Relaxed structures from a DFT study of the reaction Zr(NMe2)4 → Zr(NMe2)3* + NMe2* (dissociative adsorption) on bare monoclinic ZrO2(-111)

They can include metastable forms, forms that only their symmetry keeps from distorting, and reference structures, such as a clean host or a free molecule. Many lattices were held, and may come from another functional. Learned potentials proposed many of the starting structures, and made any amorphous part.

A slab (8 C, 24 H, 4 N, 72 O and 37 Zr atoms), relaxed in r2SCAN+rVV10 with the first 36 atoms held:
145
Lattice="11.9703 0 0 -4.9808 11.1149 0 0 0 27.5" pbc="T T F"
O 8.003 3.232 6
O 2.352 6.937 6
O -3.298 10.642 6
O 10.682 0.442 6.446
O 5.031 4.147 6.446
O -0.619 7.852 6.446
O 4.436 0.532 6.537
O -1.214 4.237 6.537
O 5.106 7.942 6.537
O 8.232 0.659 6.926
Zr 9.528 2.347 6.899
O 2.582 4.364 6.926
Zr 3.877 6.052 6.899
O -3.069 8.069 6.926
Zr -1.773 9.757 6.899
O 1.8 2.027 7.142
O 8.12 5.732 7.142
O 2.47 9.437 7.142
Zr 3.832 2.599 7.155
Zr -1.819 6.304 7.155
Zr 4.501 10.009 7.155
Zr 6.307 0.128 7.431
Zr 0.589 0.353 7.428
Zr 0.657 3.833 7.431
Zr 6.909 4.058 7.428
Zr 6.976 7.538 7.431
Zr 1.258 7.763 7.428
O 5.876 2.143 7.948
O 0.226 5.848 7.948
O 6.546 9.553 7.948
O -0.562 2.257 8.149
O 5.758 5.962 8.149
O 0.108 9.667 8.149
O 8.593 3.098 8.498
O 2.943 6.803 8.498
O -2.708 10.508 8.498
O 3.761 2.942 9.137
O -1.879 6.643 9.145
O 4.442 10.351 9.128
O 6.678 0.2 9.501
O 1.042 3.924 9.518
O 7.361 7.615 9.527
O 0.25 0.299 9.734
O 6.562 4.024 9.738
O 0.911 7.699 9.733
Zr 6.214 9.479 10.039
Zr 5.556 2.074 10.056
Zr -0.117 5.763 10.055
O -1.401 4.173 10.233
O 4.261 0.462 10.253
Zr -0.268 2.293 10.286
O 4.935 7.873 10.261
Zr 0.376 9.685 10.261
Zr 6.042 5.996 10.36
Zr 8.592 3.586 10.547
Zr 2.983 7.283 10.498
Zr -2.68 11.002 10.519
O 9.756 1.734 10.591
O 4.066 5.435 10.577
O -1.576 9.111 10.567
Zr 8.439 0.188 10.725
Zr 2.796 3.826 10.763
Zr -2.861 7.515 10.768
O 2.451 9.293 11.03
O 1.79 1.87 11.085
O 8.104 5.581 11.113
O 7.294 1.994 11.253
O 1.66 5.699 11.328
O -4.003 9.382 11.315
O 4.572 3.01 11.635
O 5.241 10.389 11.611
O -1.092 6.638 11.673
O -0.219 2.827 12.301
O 0.372 10.051 12.326
O 6.012 6.335 12.41
O 8.842 3.595 12.731
O 3.293 7.413 12.738
O -2.342 10.995 12.671
O 8.097 0.069 12.781
O 2.453 3.737 12.865
O -3.198 7.438 12.878
Zr 2.141 9.207 13.177
Zr 1.449 1.847 13.394
Zr 7.712 5.477 13.403
Zr 2.056 5.77 13.407
Zr -3.626 9.427 13.392
O 0.284 0.139 13.634
O 5.672 1.404 13.564
Zr 7.678 1.978 13.596
Zr 4.519 3.251 13.624
O 0.889 7.589 13.597
Zr 5.246 10.778 13.561
Zr -1.139 6.988 13.651
Zr -1.181 3.555 13.883
O 6.537 3.774 13.86
O 0.141 5.248 13.919
O 6.372 8.915 13.87
Zr -0.539 10.926 13.869
O 9.747 1.601 14.128
O 3.958 5.278 14.205
Zr 5.092 7.204 14.166
O -1.738 9.042 14.321
O 3.319 1.706 14.383
O -2.322 5.434 14.351
O 3.88 9.456 14.428
O 0.348 2.657 14.812
O 1.207 10.055 14.839
O 6.698 6.357 14.892
H 1.726 6.971 15.71
N 7.482 1.367 15.836
H 6.035 9.896 15.969
H 5.415 0.917 16.088
H 5.796 2.65 16.217
H 8.29 3.339 16.16
N 3.707 7.569 16.179
H 2.784 5.637 16.299
Zr 2.882 9.949 16.266
C 6.167 1.629 16.433
H 9.441 1.988 16.382
C 2.544 6.709 16.402
H 11.255 0.465 16.532
C 8.407 2.295 16.521
H -0.216 9.389 16.615
C 5.925 10.573 16.825
H 5.585 7.853 17.133
H 4.96 6.201 17.24
C 4.671 7.263 17.25
N 4.564 10.572 17.319
H 2.115 6.845 17.407
H 6.203 1.538 17.529
H 8.2 2.343 17.597
C 0.123 9.195 17.633
H 6.632 10.201 17.586
N 1.538 9.481 17.776
H -0.1 8.138 17.864
H 4.261 7.487 18.246
H -0.479 9.803 18.328
C 9.486 0.148 18.594
H 9.979 1.13 18.551
H 8.452 0.309 18.913
C 1.972 9.112 19.113
H 3.051 9.226 19.23
H 1.722 8.062 19.341
H 5.014 10.682 19.382
H 1.478 9.731 19.88

A slab (8 C, 24 H, 4 N, 72 O and 37 Zr atoms), relaxed in r2SCAN+rVV10 with the first 36 atoms held:
145
Lattice="11.9703 0 0 -4.9808 11.1149 0 0 0 27.5" pbc="T T F"
O 8.003 3.232 6
O 2.352 6.937 6
O -3.298 10.642 6
O 10.682 0.442 6.446
O 5.031 4.147 6.446
O -0.619 7.852 6.446
O 4.436 0.532 6.537
O -1.214 4.237 6.537
O 5.106 7.942 6.537
O 8.232 0.659 6.926
Zr 9.528 2.347 6.899
O 2.582 4.364 6.926
Zr 3.877 6.052 6.899
O -3.069 8.069 6.926
Zr -1.773 9.757 6.899
O 1.8 2.027 7.142
O 8.12 5.732 7.142
O 2.47 9.437 7.142
Zr 3.832 2.599 7.155
Zr -1.819 6.304 7.155
Zr 4.501 10.009 7.155
Zr 6.307 0.128 7.431
Zr 0.589 0.353 7.428
Zr 0.657 3.833 7.431
Zr 6.909 4.058 7.428
Zr 6.976 7.538 7.431
Zr 1.258 7.763 7.428
O 5.876 2.143 7.948
O 0.226 5.848 7.948
O 6.546 9.553 7.948
O -0.562 2.257 8.149
O 5.758 5.962 8.149
O 0.108 9.667 8.149
O 8.593 3.098 8.498
O 2.943 6.803 8.498
O -2.708 10.508 8.498
O 3.758 2.93 9.134
O -1.867 6.648 9.142
O 4.43 10.334 9.139
O 6.68 0.192 9.51
O 1.042 3.93 9.518
O 7.356 7.621 9.526
O 0.239 0.292 9.734
O 6.562 4.012 9.738
O 0.92 7.708 9.727
Zr 5.551 2.067 10.054
Zr -0.112 5.773 10.055
Zr 6.2 9.478 10.056
O -1.389 4.171 10.235
O 4.263 0.458 10.283
Zr -0.269 2.287 10.283
O 4.937 7.868 10.281
Zr 0.382 9.683 10.277
Zr 6.05 5.986 10.354
Zr 8.607 3.577 10.517
Zr 2.987 7.296 10.512
Zr -2.692 10.998 10.514
O 9.751 1.718 10.572
O 4.06 5.439 10.575
O -1.582 9.121 10.554
Zr 8.443 0.161 10.75
Zr 2.793 3.832 10.753
Zr -2.855 7.528 10.756
O 1.779 1.867 11.069
O 8.154 5.575 11.052
O 2.438 9.284 11.087
O 7.3 1.987 11.263
O 1.665 5.723 11.331
O -4.019 9.378 11.317
O 4.557 3.01 11.612
O -1.061 6.673 11.674
O 5.22 10.377 11.657
O -0.245 2.781 12.306
O 6.054 6.25 12.377
O 0.344 9.991 12.352
O 8.87 3.592 12.694
O -2.417 10.995 12.664
O 8.07 0.048 12.81
O 2.43 3.72 12.843
O 3.29 7.445 12.806
O -3.193 7.431 12.853
Zr 7.78 5.451 13.313
Zr 2.119 9.207 13.275
Zr 1.417 1.82 13.377
Zr 2.064 5.77 13.401
Zr -3.686 9.413 13.4
O 5.644 1.412 13.521
Zr 7.649 2.026 13.506
Zr 4.493 3.241 13.598
Zr 5.18 10.732 13.644
O 0.227 0.123 13.675
Zr -1.131 6.992 13.657
O 6.525 3.784 13.761
O 0.896 7.59 13.755
Zr -0.605 10.938 13.838
Zr -1.175 3.545 13.89
O 0.151 5.227 13.868
O 6.298 8.899 13.869
O 9.666 1.594 14.167
O 3.926 5.226 14.203
Zr 5.201 7.067 14.248
O -2.281 5.421 14.331
O -1.787 9.054 14.311
O 3.289 1.691 14.366
O 3.698 9.59 14.684
O 0.339 2.648 14.815
O 6.896 6.316 14.852
O 1.086 10.203 14.874
H 2.546 7.364 15.646
N 7.326 1.748 15.882
H 8.11 3.732 16.025
H 5.225 1.411 16.058
H 5.708 3.13 16.063
H 5.84 9.618 16.071
N 4.565 7.166 16.24
Zr 2.655 10.653 16.241
H 9.294 2.409 16.315
C 5.995 2.11 16.387
H 11.466 0.136 16.493
C 8.264 2.731 16.464
C 3.157 7.056 16.509
H 2.855 6.023 16.777
C 5.861 10.404 16.832
H -0.319 10.195 16.909
H 6.4 6.879 17.197
N 4.516 10.82 17.155
H 2.83 7.71 17.336
C 5.332 6.832 17.417
H 5.977 2.125 17.486
H 8.095 2.85 17.542
H 6.369 9.965 17.706
H 5.104 5.813 17.783
C 0.114 9.84 17.847
H -0.149 8.773 17.94
N 1.554 10.037 17.882
H 5.113 7.526 18.248
H 10.124 1.401 18.274
C 9.496 0.502 18.371
H 8.482 0.831 18.634
H -0.379 10.37 18.677
C 2.08 9.518 19.132
H 3.17 9.542 19.141
H 4.901 11.038 19.225
H 1.767 8.473 19.29
H 1.711 10.096 19.994

A slab (8 C, 24 H, 4 N, 72 O and 37 Zr atoms), relaxed in r2SCAN+rVV10 with the first 36 atoms held:
145
Lattice="11.9703 0 0 -4.9808 11.1149 0 0 0 27.5" pbc="T T F"
O 8.003 3.232 6
O 2.352 6.937 6
O -3.298 10.642 6
O 10.682 0.442 6.446
O 5.031 4.147 6.446
O -0.619 7.852 6.446
O 4.436 0.532 6.537
O -1.214 4.237 6.537
O 5.106 7.942 6.537
O 8.232 0.659 6.926
Zr 9.528 2.347 6.899
O 2.582 4.364 6.926
Zr 3.877 6.052 6.899
O -3.069 8.069 6.926
Zr -1.773 9.757 6.899
O 1.8 2.027 7.142
O 8.12 5.732 7.142
O 2.47 9.437 7.142
Zr 3.832 2.599 7.155
Zr -1.819 6.304 7.155
Zr 4.501 10.009 7.155
Zr 6.307 0.128 7.431
Zr 0.589 0.353 7.428
Zr 0.657 3.833 7.431
Zr 6.909 4.058 7.428
Zr 6.976 7.538 7.431
Zr 1.258 7.763 7.428
O 5.876 2.143 7.948
O 0.226 5.848 7.948
O 6.546 9.553 7.948
O -0.562 2.257 8.149
O 5.758 5.962 8.149
O 0.108 9.667 8.149
O 8.593 3.098 8.498
O 2.943 6.803 8.498
O -2.708 10.508 8.498
O 3.779 2.948 9.132
O -1.887 6.67 9.137
O 4.448 10.355 9.143
O 6.691 0.213 9.515
O 1.037 3.905 9.512
O 7.372 7.631 9.52
O 0.247 0.288 9.743
O 6.57 4.012 9.735
O 0.911 7.731 9.736
Zr 5.545 2.068 10.045
Zr -0.128 5.789 10.064
Zr 6.223 9.471 10.058
O 4.248 0.475 10.23
O -1.398 4.165 10.205
O 4.926 7.884 10.199
Zr -0.275 2.281 10.278
Zr 6.05 6.004 10.287
Zr 0.393 9.714 10.332
Zr 8.62 3.604 10.513
Zr 2.965 7.318 10.501
Zr -2.683 10.998 10.523
O 9.731 1.712 10.577
O 4.099 5.435 10.6
O -1.563 9.145 10.624
Zr 2.796 3.845 10.728
Zr 8.454 0.124 10.751
Zr -2.828 7.526 10.797
O 1.79 1.875 11.076
O 8.093 5.599 11.098
O 2.452 9.303 11.077
O 1.667 5.704 11.243
O 7.294 1.969 11.296
O -4.001 9.386 11.35
O 4.581 2.971 11.648
O -1.125 6.627 11.648
O 5.234 10.348 11.68
O -0.291 2.708 12.303
O 6.072 6.527 12.313
O 0.44 10.233 12.361
O 8.904 3.608 12.636
O 3.262 7.367 12.659
O -2.381 11.033 12.729
O 2.444 3.799 12.802
O 8.105 0.039 12.867
O -3.152 7.472 12.936
Zr 1.403 1.853 13.344
Zr 2.014 5.778 13.333
Zr 2.083 9.222 13.321
Zr 7.687 2.052 13.369
Zr 7.753 5.54 13.373
O 0.854 7.57 13.413
Zr -3.616 9.466 13.445
Zr 4.518 3.384 13.608
O 0.221 0.16 13.685
O 6.557 3.868 13.652
O 0.074 5.169 13.655
Zr 5.168 10.705 13.66
Zr -1.122 6.937 13.753
O 5.781 1.528 13.943
Zr -1.213 3.532 13.888
Zr 5.132 7.26 13.91
O 6.425 8.951 13.923
Zr 4.387 -0.001 13.97
O 3.306 1.878 14.231
O 3.923 5.371 14.238
O 9.541 1.642 14.29
O -2.371 5.365 14.357
O 3.952 9.162 14.373
O -1.734 9.071 14.464
O 0.348 2.697 14.798
O 6.655 6.364 14.813
O 0.908 9.85 14.909
H 1.847 7.244 15.618
H 1.395 5.48 15.696
N -0.227 6.847 15.933
H -3.337 7.749 16.049
C 1.183 6.505 16.084
H -3.107 10.976 16.077
N 3.97 0.136 16.23
H 2.373 1.536 16.364
H -0.718 4.869 16.536
Zr -0.436 9.087 16.464
C 2.603 0.491 16.603
H 5.926 0.826 16.638
H 4.688 2.102 16.606
H -2.029 6.048 16.734
C -0.954 5.914 16.809
H 2.479 10.174 16.797
C 4.891 1.056 16.898
C -3.438 8.195 17.043
H 7.761 8.987 16.981
H 1.486 6.459 17.138
N -2.183 8.703 17.546
H 2.429 0.341 17.676
H 8.114 7.408 17.692
H 3.144 8.911 17.849
C 2.366 9.69 17.77
H -0.656 6.041 17.86
N 1.041 9.118 17.909
H 4.789 0.999 17.992
H 2.572 10.431 18.56
C -2.349 9.165 18.911
H -3.213 9.843 19.008
H 1.72 7.626 19.249
H -0.033 7.89 19.249
C 0.934 8.394 19.162
H -1.466 9.71 19.26
H -2.526 8.327 19.608
H 1.045 9.063 20.031

A slab (8 C, 24 H, 4 N, 72 O and 37 Zr atoms), relaxed in r2SCAN+rVV10 with the first 36 atoms held:
145
Lattice="11.9703 0 0 -4.9808 11.1149 0 0 0 27.5" pbc="T T F"
O 8.003 3.232 6
O 2.352 6.937 6
O -3.298 10.642 6
O 10.682 0.442 6.446
O 5.031 4.147 6.446
O -0.619 7.852 6.446
O 4.436 0.532 6.537
O -1.214 4.237 6.537
O 5.106 7.942 6.537
O 8.232 0.659 6.926
Zr 9.528 2.347 6.899
O 2.582 4.364 6.926
Zr 3.877 6.052 6.899
O -3.069 8.069 6.926
Zr -1.773 9.757 6.899
O 1.8 2.027 7.142
O 8.12 5.732 7.142
O 2.47 9.437 7.142
Zr 3.832 2.599 7.155
Zr -1.819 6.304 7.155
Zr 4.501 10.009 7.155
Zr 6.307 0.128 7.431
Zr 0.589 0.353 7.428
Zr 0.657 3.833 7.431
Zr 6.909 4.058 7.428
Zr 6.976 7.538 7.431
Zr 1.258 7.763 7.428
O 5.876 2.143 7.948
O 0.226 5.848 7.948
O 6.546 9.553 7.948
O -0.562 2.257 8.149
O 5.758 5.962 8.149
O 0.108 9.667 8.149
O 8.593 3.098 8.498
O 2.943 6.803 8.498
O -2.708 10.508 8.498
O 3.78 2.948 9.132
O -1.886 6.671 9.137
O 4.448 10.356 9.143
O 6.691 0.214 9.515
O 1.037 3.904 9.511
O 7.371 7.63 9.52
O 0.247 0.289 9.742
O 6.57 4.012 9.735
O 0.911 7.73 9.736
Zr 5.546 2.068 10.045
Zr -0.129 5.789 10.065
Zr 6.222 9.471 10.057
O 4.247 0.475 10.228
O -1.398 4.165 10.202
O 4.926 7.885 10.202
Zr -0.275 2.281 10.277
Zr 6.049 6.003 10.287
Zr 0.393 9.714 10.332
Zr 8.62 3.605 10.514
Zr 2.964 7.318 10.501
Zr -2.682 10.999 10.522
O 9.731 1.713 10.579
O 4.098 5.435 10.599
O -1.562 9.144 10.627
Zr 2.796 3.844 10.727
Zr 8.453 0.124 10.752
Zr -2.828 7.524 10.797
O 1.789 1.875 11.076
O 8.093 5.599 11.098
O 2.449 9.303 11.077
O 1.667 5.701 11.242
O 7.294 1.97 11.298
O -4.001 9.386 11.345
O 4.581 2.971 11.648
O -1.128 6.621 11.653
O 5.231 10.35 11.679
O -0.288 2.718 12.302
O 6.068 6.517 12.315
O 0.439 10.241 12.361
O 8.902 3.611 12.639
O 3.262 7.367 12.66
O -2.385 11.032 12.727
O 2.443 3.797 12.802
O 8.102 0.037 12.869
O -3.154 7.472 12.934
Zr 1.4 1.853 13.345
Zr 2.012 5.775 13.329
Zr 2.071 9.222 13.323
Zr 7.686 2.052 13.371
Zr 7.753 5.542 13.378
O 0.848 7.568 13.382
Zr -3.624 9.465 13.438
Zr 4.518 3.38 13.608
O 0.216 0.159 13.688
O 6.558 3.867 13.661
O 0.078 5.173 13.675
Zr 5.16 10.701 13.659
Zr -1.122 6.946 13.758
O 5.779 1.522 13.94
Zr -1.214 3.534 13.888
Zr 5.127 7.256 13.907
O 6.411 8.948 13.902
Zr -0.601 11.109 13.971
O 3.302 1.876 14.232
O 3.921 5.368 14.236
O 9.541 1.644 14.288
O -2.368 5.369 14.36
O 3.941 9.158 14.382
O -1.75 9.077 14.467
O 0.345 2.692 14.799
O 6.651 6.366 14.815
O 0.878 9.817 14.912
H 1.887 7.246 15.561
H 1.433 5.493 15.722
N -0.178 6.877 15.931
H 1.853 0.029 16.031
H -3.754 9.076 16.05
C 1.228 6.531 16.071
N 3.963 0.15 16.232
H 2.452 1.625 16.474
H -0.684 4.889 16.487
Zr -0.477 9.093 16.488
C 2.613 0.551 16.624
H 5.943 0.768 16.645
H 4.755 2.094 16.56
H -1.975 6.088 16.742
H 2.599 9.091 16.75
C -0.9 5.928 16.793
C 4.915 1.049 16.884
H 7.895 7.623 16.988
C -3.646 8.636 17.047
H 1.551 6.532 17.123
N -2.266 8.624 17.466
H 2.414 0.305 17.677
H 7.688 9.231 17.724
H -0.576 6.017 17.84
C 2.349 9.348 17.782
H 4.795 1.032 17.977
N 0.914 9.336 18.001
H 2.77 10.349 17.977
H 2.871 8.645 18.451
C -2.196 8.06 18.806
H -2.695 7.079 18.854
H -1.162 7.912 19.129
C 0.608 9.81 19.338
H -2.691 8.711 19.547
H -0.465 9.977 19.467
H 1.116 10.767 19.539
H 0.937 9.102 20.116

A slab (8 C, 24 H, 4 N, 72 O and 37 Zr atoms), relaxed in r2SCAN+rVV10 with the first 36 atoms held:
145
Lattice="11.9703 0 0 -4.9808 11.1149 0 0 0 27.5" pbc="T T F"
O 8.003 3.232 6
O 2.352 6.937 6
O -3.298 10.642 6
O 10.682 0.442 6.446
O 5.031 4.147 6.446
O -0.619 7.852 6.446
O 4.436 0.532 6.537
O -1.214 4.237 6.537
O 5.106 7.942 6.537
O 8.232 0.659 6.926
Zr 9.528 2.347 6.899
O 2.582 4.364 6.926
Zr 3.877 6.052 6.899
O -3.069 8.069 6.926
Zr -1.773 9.757 6.899
O 1.8 2.027 7.142
O 8.12 5.732 7.142
O 2.47 9.437 7.142
Zr 3.832 2.599 7.155
Zr -1.819 6.304 7.155
Zr 4.501 10.009 7.155
Zr 6.307 0.128 7.431
Zr 0.589 0.353 7.428
Zr 0.657 3.833 7.431
Zr 6.909 4.058 7.428
Zr 6.976 7.538 7.431
Zr 1.258 7.763 7.428
O 5.876 2.143 7.948
O 0.226 5.848 7.948
O 6.546 9.553 7.948
O -0.562 2.257 8.149
O 5.758 5.962 8.149
O 0.108 9.667 8.149
O 8.593 3.098 8.498
O 2.943 6.803 8.498
O -2.708 10.508 8.498
O 3.77 2.941 9.136
O -1.89 6.654 9.145
O 4.45 10.348 9.14
O 6.688 0.207 9.515
O 1.036 3.914 9.515
O 7.371 7.626 9.522
O 0.247 0.287 9.742
O 6.564 4.013 9.735
O 0.918 7.723 9.738
Zr 5.54 2.068 10.045
Zr -0.13 5.787 10.071
Zr 6.227 9.468 10.053
O -1.4 4.168 10.22
O 4.925 7.882 10.215
O 4.259 0.47 10.263
Zr -0.276 2.281 10.279
Zr 6.044 6.003 10.289
Zr 0.394 9.703 10.333
Zr 8.615 3.599 10.512
Zr 2.963 7.311 10.502
Zr -2.681 10.998 10.522
O 9.733 1.711 10.573
O 4.083 5.435 10.592
O -1.575 9.139 10.585
Zr 8.454 0.12 10.747
Zr 2.788 3.842 10.743
Zr -2.816 7.519 10.804
O 1.786 1.879 11.071
O 8.087 5.593 11.103
O 2.467 9.299 11.078
O 7.289 1.964 11.286
O 1.645 5.704 11.291
O -3.992 9.377 11.344
O 4.57 2.978 11.646
O -1.074 6.669 11.673
O 5.25 10.356 11.666
O -0.282 2.721 12.304
O 6.037 6.494 12.323
O 0.4 10.075 12.371
O 8.886 3.584 12.625
O 3.189 7.361 12.669
O -2.381 11.048 12.709
O 2.438 3.774 12.825
O 8.109 0.038 12.851
O -3.171 7.442 12.935
Zr 2.113 9.213 13.344
Zr 1.418 1.847 13.352
Zr 7.681 2.039 13.364
Zr 7.731 5.515 13.367
Zr 2.009 5.773 13.376
Zr -3.593 9.459 13.418
Zr 4.504 3.346 13.614
Zr 5.198 10.709 13.641
O 0.238 0.152 13.675
O 6.548 3.854 13.69
O 5.745 1.531 13.847
O 0.076 5.189 13.754
Zr -1.174 6.936 13.812
Zr -1.214 3.51 13.891
Zr 5.135 7.255 13.933
O 6.458 8.94 13.926
O 0.918 7.559 13.961
Zr -0.586 11.07 13.98
O 3.905 5.352 14.236
O 9.547 1.637 14.284
O 3.3 1.845 14.31
O 9.574 5.314 14.33
O -1.664 9.04 14.332
O 4.004 9.163 14.314
O 0.343 2.671 14.802
O 6.651 6.362 14.822
O 1.069 10.118 14.845
H 2.152 0.856 16.076
N -0.996 6.971 16.107
H -3.003 10.196 16.193
N -0.996 10.895 16.235
H 0.608 5.589 16.265
H 2.45 6.415 16.304
H 3.915 7.425 16.304
Zr 0.141 8.865 16.344
H 9 6.259 16.446
H -2.828 8.016 16.381
C -2.421 11.062 16.538
H 5.768 0.837 16.634
H -0.977 4.923 16.645
C -0.347 5.823 16.737
C -2.328 7.104 16.722
H 3.747 9.796 16.69
H 4.294 1.818 16.761
C 2.936 7.257 16.806
N 2.133 8.438 16.796
C 4.724 0.823 16.957
C 2.874 9.566 17.321
H 2.249 10.464 17.362
H 2.377 0.044 17.613
H -0.18 5.999 17.81
H 3.199 6.915 17.824
H -2.247 7.145 17.814
H 4.696 0.653 18.043
H 3.237 9.379 18.344
N -0.21 8.867 18.426
H -2.259 9.394 18.36
H 1.625 8.045 19.059
C -1.437 9.299 19.067
C 0.722 8.489 19.473
H -1.327 10.265 19.591
H -1.758 8.57 19.83
H 1.014 9.351 20.098
H 0.264 7.754 20.156

A slab (8 C, 24 H, 4 N, 72 O and 37 Zr atoms), relaxed in r2SCAN+rVV10 with the first 36 atoms held:
145
Lattice="11.9703 0 0 -4.9808 11.1149 0 0 0 27.5" pbc="T T F"
O 8.003 3.232 6
O 2.352 6.937 6
O -3.298 10.642 6
O 10.682 0.442 6.446
O 5.032 4.147 6.446
O -0.619 7.852 6.446
O 4.436 0.532 6.537
O -1.214 4.237 6.537
O 5.106 7.942 6.537
O 8.232 0.659 6.926
Zr 9.528 2.347 6.899
O 2.582 4.364 6.926
Zr 3.877 6.052 6.899
O -3.069 8.069 6.926
Zr -1.773 9.757 6.899
O 1.8 2.027 7.142
O 8.12 5.732 7.142
O 2.47 9.437 7.142
Zr 3.832 2.599 7.155
Zr -1.819 6.304 7.155
Zr 4.501 10.009 7.155
Zr 6.307 0.128 7.431
Zr 0.589 0.353 7.428
Zr 0.657 3.833 7.431
Zr 6.909 4.058 7.428
Zr 6.976 7.538 7.431
Zr 1.258 7.762 7.428
O 5.876 2.143 7.948
O 0.226 5.848 7.948
O 6.546 9.553 7.948
O -0.562 2.257 8.149
O 5.758 5.962 8.149
O 0.108 9.667 8.149
O 8.593 3.098 8.498
O 2.943 6.803 8.498
O -2.708 10.508 8.498
O 3.78 2.95 9.132
O -1.887 6.671 9.137
O 4.448 10.354 9.144
O 6.692 0.214 9.515
O 1.037 3.905 9.511
O 7.372 7.631 9.519
O 0.247 0.289 9.743
O 6.57 4.012 9.735
O 0.911 7.731 9.736
Zr 5.546 2.069 10.045
Zr -0.127 5.79 10.064
Zr 6.223 9.471 10.058
O 4.248 0.476 10.23
O -1.397 4.165 10.205
O 4.926 7.885 10.2
Zr -0.275 2.281 10.278
Zr 6.049 6.005 10.287
Zr 0.393 9.715 10.331
Zr 8.621 3.605 10.513
Zr 2.965 7.318 10.501
Zr -2.682 10.998 10.523
O 9.732 1.712 10.579
O 4.099 5.435 10.601
O -1.562 9.145 10.625
Zr 2.796 3.845 10.728
Zr 8.454 0.124 10.752
Zr -2.828 7.527 10.798
O 1.79 1.875 11.076
O 8.093 5.599 11.098
O 2.452 9.303 11.077
O 1.667 5.704 11.243
O 7.295 1.97 11.296
O -4.001 9.386 11.35
O 4.581 2.971 11.648
O -1.126 6.626 11.649
O 5.232 10.345 11.681
O -0.289 2.712 12.302
O 6.07 6.526 12.314
O 0.441 10.237 12.36
O 8.906 3.608 12.636
O 3.262 7.368 12.659
O -2.382 11.032 12.729
O 2.445 3.8 12.802
O 8.105 0.039 12.867
O -3.153 7.472 12.936
Zr 1.403 1.854 13.344
Zr 2.014 5.778 13.332
Zr 2.08 9.223 13.321
Zr 7.689 2.053 13.369
Zr 7.753 5.541 13.374
O 0.853 7.571 13.404
Zr -3.619 9.466 13.445
Zr 4.52 3.384 13.607
O 0.219 0.161 13.681
O 6.558 3.869 13.653
O 0.076 5.17 13.659
Zr 5.166 10.704 13.661
Zr -1.122 6.939 13.754
O 5.782 1.529 13.943
Zr -1.212 3.534 13.888
Zr 5.13 7.258 13.912
O 6.423 8.951 13.928
Zr 4.386 0.001 13.967
O 3.307 1.879 14.229
O 3.923 5.372 14.24
O 9.541 1.643 14.29
O -2.37 5.366 14.357
O 3.949 9.161 14.375
O -1.739 9.069 14.464
O 0.348 2.695 14.798
O 6.653 6.362 14.813
O 0.9 9.849 14.908
H 1.847 7.259 15.614
H 1.4 5.493 15.697
N -0.225 6.856 15.929
C 1.185 6.519 16.081
H -3.361 7.75 16.051
H -3.122 10.967 16.062
N 3.954 0.139 16.229
H 2.348 1.532 16.346
H -0.71 4.88 16.542
Zr -0.448 9.093 16.465
C 2.582 0.488 16.59
H 4.664 2.11 16.592
H 5.903 0.836 16.658
H -2.026 6.055 16.73
C -0.95 5.925 16.809
H 2.458 10.2 16.792
C 4.863 1.068 16.899
H 7.735 8.964 17.011
H 1.488 6.477 17.136
C -3.452 8.182 17.052
N -2.196 8.699 17.542
H 2.401 0.342 17.662
H 8.119 7.38 17.696
C 2.349 9.721 17.767
H -0.656 6.059 17.86
H 3.137 8.953 17.852
N 1.03 9.135 17.907
H 4.744 1.023 17.992
H 2.543 10.468 18.554
C -2.351 9.161 18.909
H -3.219 9.834 19.014
H -0.031 7.894 19.244
C 0.927 8.415 19.162
H -1.468 9.712 19.247
H 1.726 7.662 19.258
H -2.514 8.324 19.609
H 1.02 9.09 20.029
